{"compound": "H atom loss from gaseous CHFCl to form CFCl", "method": "ωB97M-V//ωB97X-D3(BJ)", "remark": "not checked against measurements", "bond dissociation energy at 0 K [eV]": 3.16}
{"compound": "elementary step CH₃CH(CH₃)O* → CH₃C(CH₃)O* + H* at the N/Ti-terminated (100) surface of TiN", "method": "harmonic transition-state theory on optB88-vdW//rev-vdW-DF2", "remark": "the same calculation in rev-vdW-DF2 missed its lab check on barriers", "base-10 logarithm of the forward reaction rate constant in s⁻¹ at 200 °C": 0.9, "base-10 logarithm of the forward reaction rate constant in s⁻¹ at 300 °C": 3.2, "base-10 logarithm of the forward reaction rate constant in s⁻¹ at 400 °C": 4.7, "log10 of the reverse reaction rate per site in s⁻¹ at unit coverages and 300 °C": 13.0}
{"compound": "Sn-doped InGaZnO₄ (R3m, 25% of Ga sites substituted, 3.1×10²¹ cm⁻³)", "system": "crystal with Ga and Zn in separate layers, periodic array of neutral dopants, at the undoped r2SCAN lattice, no spin-orbit coupling", "method": "r²SCAN", "remark": "the same calculation in HSE06 missed its lab check", "increase in the optical gap ΔEg,opt (undoped host, rigid bands, equal electron density) [eV]": 1.984, "optical effective mass m*_opt from rigidly filling the undoped host's conduction band with as many electrons [m₀]": 0.659, "unscreened plasma energy of the undoped host in the rigid-band approximation at the same electron concentration [eV]": 2.53}
{"compound": "In-Ga-Zn oxide (amorphous, 1:3:6 metal atomic ratio)", "system": "O atom (bonded to 2 Ga and 1 Zn at 1.85 to 1.99 Å), defect-free, quenched sample 3", "method": "r²SCAN", "remark": "such values missed their lab check; a learned potential made the glass", "¹⁷O C_Q [MHz]": 5.40, "η (EFG)": 0.68}